Relaxed structures from a DFT study of atomic I adsorbed on Ni-terminated δ-Ni2Si(100) (axes b < a < c) precovered with 13.4 Si per nm²

They can include metastable forms and reference structures, such as a clean host or a free molecule. Learned potentials proposed many of the starting structures, and made any amorphous part.

A slab (INi48Si38), relaxed in rev-vdW-DF2 with the first 32 atoms held:
87
Lattice="10.2355 0 0 -0.551 10.2207 0 0 0 25" pbc="T T F"
Ni 0.311 1.679 6
Ni 7.85 4.234 6
Ni 5.154 6.789 6
Ni 2.457 9.344 6
Ni 4.737 0.949 6.646
Ni 2.041 3.504 6.646
Ni 9.58 6.059 6.646
Ni 6.883 8.614 6.646
Si 9.008 0.055 6.872
Si 6.311 2.61 6.872
Si 3.615 5.165 6.872
Si 0.918 7.72 6.872
Si 2.542 1.332 7.232
Si -0.155 3.887 7.232
Si 7.384 6.443 7.232
Si 4.687 8.998 7.232
Ni 8.507 2.226 7.459
Ni 5.81 4.782 7.459
Ni 3.114 7.337 7.459
Ni 0.417 9.892 7.459
Ni 6.777 0.401 8.104
Ni 4.081 2.956 8.104
Ni 1.384 5.511 8.104
Ni 8.923 8.067 8.104
Ni 0.762 2.154 8.508
Ni 8.3 4.709 8.508
Ni 5.604 7.264 8.508
Ni 2.907 9.819 8.508
Ni 9.268 0.329 9.154
Ni 6.571 2.884 9.154
Ni 3.874 5.439 9.154
Ni 1.178 7.994 9.154
Si 5.001 1.226 9.319
Si 2.302 3.783 9.294
Si 9.847 6.336 9.305
Si 7.142 8.895 9.294
Si 8.777 2.485 9.735
Si 6.051 5.075 9.711
Si 3.371 7.621 9.697
Si 0.692 10.165 9.685
Ni 2.802 1.603 9.921
Ni 0.106 4.164 9.912
Ni 7.653 6.73 9.885
Ni 4.934 9.266 9.932
Ni 7.244 0.854 10.588
Ni 4.521 3.485 10.638
Ni 1.902 6.01 10.646
Ni 9.426 8.608 10.685
Ni 7.789 4.216 10.999
Ni 0.266 1.518 11.133
Ni 5.003 6.705 11.149
Ni 2.337 9.224 11.192
Ni 4.654 0.913 11.596
Ni 2.004 3.474 11.552
Ni 9.503 6.021 11.564
Ni 6.871 8.544 11.555
Si 6.224 2.523 11.894
Si 0.846 7.62 11.974
Si 2.445 1.28 12.15
Si 10.023 3.818 12.15
Si 3.536 5.082 12.113
Si 7.275 6.353 12.093
Si 8.379 10.186 12.057
Si 4.654 8.931 12.175
Ni 8.428 2.248 12.408
Ni 5.833 4.678 12.572
Ni 3.122 7.309 12.832
Ni 0.35 9.879 12.877
Ni 6.732 0.307 13.031
Ni 1.247 5.44 13.052
Ni 3.916 2.883 13.227
Ni 8.751 7.839 13.202
Si 2.463 9.367 13.713
Si 0.075 1.606 13.815
Si 5.062 6.566 13.856
Si 1.801 3.334 14.039
Si 7.553 3.92 14.036
Si 4.68 0.876 14.1
Si 9.3 5.696 14.05
Si 6.685 8.415 14.055
Si 8.083 1.657 14.684
Si 1.871 6.999 14.722
Si 0.058 8.521 14.722
Si 5.137 4.259 14.795
Si 6.523 0.048 15.477
Si 0.924 5.017 15.528
I -0.37 9.48 16.981

A slab (INi48Si38), relaxed in rev-vdW-DF2 with the first 32 atoms held:
87
Lattice="10.2355 0 0 -0.551 10.2207 0 0 0 25" pbc="T T F"
Ni 0.311 1.679 6
Ni 7.85 4.234 6
Ni 5.154 6.789 6
Ni 2.457 9.344 6
Ni 4.737 0.949 6.646
Ni 2.041 3.504 6.646
Ni 9.58 6.059 6.646
Ni 6.883 8.614 6.646
Si 9.008 0.055 6.872
Si 6.311 2.61 6.872
Si 3.615 5.165 6.872
Si 0.918 7.72 6.872
Si 2.542 1.332 7.232
Si -0.155 3.887 7.232
Si 7.384 6.443 7.232
Si 4.687 8.998 7.232
Ni 8.507 2.226 7.459
Ni 5.81 4.782 7.459
Ni 3.114 7.337 7.459
Ni 0.417 9.892 7.459
Ni 6.777 0.401 8.104
Ni 4.081 2.956 8.104
Ni 1.384 5.511 8.104
Ni 8.923 8.067 8.104
Ni 0.762 2.154 8.508
Ni 8.3 4.709 8.508
Ni 5.604 7.264 8.508
Ni 2.907 9.819 8.508
Ni 9.268 0.329 9.154
Ni 6.571 2.884 9.154
Ni 3.874 5.439 9.154
Ni 1.178 7.994 9.154
Si 5.005 1.228 9.305
Si 2.301 3.785 9.305
Si 9.844 6.334 9.323
Si 7.146 8.896 9.294
Si 8.763 2.509 9.7
Si 6.082 5.047 9.696
Si 3.386 7.597 9.733
Si 0.659 10.177 9.717
Ni 2.804 1.618 9.888
Ni 0.091 4.152 9.938
Ni 7.643 6.712 9.913
Ni 4.956 9.274 9.914
Ni 1.853 5.968 10.586
Ni 9.367 8.583 10.632
Ni 7.283 0.937 10.675
Ni 4.587 3.481 10.673
Ni 2.405 9.321 10.998
Ni 0.188 1.6 11.123
Ni 5.11 6.643 11.123
Ni 7.727 4.099 11.182
Ni 4.674 0.911 11.545
Ni 6.858 8.585 11.544
Ni 2.029 3.434 11.566
Ni 9.496 6.015 11.598
Si 0.832 7.627 11.908
Si 2.46 1.253 12.108
Si 6.208 2.533 12.087
Si 3.537 5.074 12.053
Si 7.293 6.398 12.143
Si 8.386 10.197 12.108
Si -0.198 3.803 12.187
Si 4.644 8.942 12.159
Ni 3.048 7.359 12.408
Ni 0.446 9.795 12.541
Ni 8.518 2.175 12.829
Ni 5.736 4.809 12.846
Ni 6.662 0.323 13.037
Ni 1.331 5.418 13.026
Ni 3.968 2.745 13.206
Ni 8.75 7.994 13.231
Si 7.815 4.231 13.689
Si 0.212 1.472 13.874
Si 4.915 6.72 13.854
Si 4.464 0.613 14.048
Si 2.175 9.062 14.009
Si 1.867 3.298 14.06
Si 9.492 5.965 14.098
Si 6.634 8.484 14.07
Si 2.661 6.778 14.667
Si 5.434 3.573 14.842
Si -0.247 9.382 14.763
Si 7.438 2.033 14.917
Si 6.305 0.041 15.492
Si 1.109 5.153 15.468
I 8.948 2.693 16.884
